Calculated properties

Within r²SCAN+D3(BJ), In3Al3Se2Te4 (Cm) (remark: doubtful) is found to have an electron effective mass of 0.43 m₀.
AgAuCl4 (C2/c) was studied in rVV10, where its electron effective mass equals 1.14 m₀.
KZrO3 (C2/m) was studied in TASK, where its electron effective mass equals 1.10 m₀.
Within SCAN+rVV10, SrLaAsS (R3m) is found to have an electron effective mass of 0.35 m₀.
W3Mo2S7Se3 (Cm) was studied in rVV10, where its electron effective mass equals 0.66 m₀.
Within HSE06, LiBa2AgP2 (P-6m2) is found to have an electron effective mass of 0.43 m₀.
Within mTASK, WMoSTe3 (P21/m) (remark: doubtful) is found to have an electron effective mass of 0.70 m₀.
Ta2VO6 (C2/m) was studied in PBEsol (remark: doubtful: the gap is so narrow that the bands may be inverted), where its electron effective mass equals 1.14 m₀.
CdAt2 (P-3m1) was studied in LDA, where its electron effective mass equals 0.11 m₀.
Within rev-vdW-DF2, GaSi2GeC3N (Pm) is found to have an electron effective mass of 0.46 m₀.
Within HISS, a 2D form of ScPS4 (P-1) (layer number N = 1) is found to have an electron effective mass of 0.97 m₀.
Within PBEsol, CoPSe (Pca21) is found to have an electron effective mass of 1.48 m₀.
Within HSE06, Al2SiS (I-42d) is found to have an electron effective mass of 0.34 m₀.
TlHBr2 (I4/mcm) was studied in GLLB-SC, where its electron effective mass equals 0.36 m₀.
Within PBEsol, BaSrCa4P4 (C2/m) (remark: doubtful: it relaxed to a cell whose proportions differ from the given one's by over 8%) is found to have an electron effective mass of 0.63 m₀.
InGaSe2 (C2/m) was studied in PBEsol+D3, where its electron effective mass equals 0.10 m₀.